Simulation summary

melt-quenched amorphous InGaZnO4 (quench rate 3 K/ps), O atom (bonded to 2 Ga and 2 Zn; 2.79 Å from the defect) at an O vacancy holding one H (charge +1; as H on metal; the missing O was bonded to 2 In, 1 Ga and 1 Zn; nearest metals Ga at 1.6 Å, Zn at 2.0 Å, In at 2.2 Å, In at 2.6 Å and Zn at 3.3 Å) by LAK on r2SCAN geometries (remark: such values missed their lab check; a learned potential made the glass) => C_Q(¹⁷O) 2.66 MHz